monoclinic MoWVSnS8 [Cm]; HSEsol (remark: doubtful: it includes the strain energy of another functional's geometry); W2VSnS8–Mo2VSnS8 mixing energy (Imm2 endmembers as reference) -1.577 meV per atom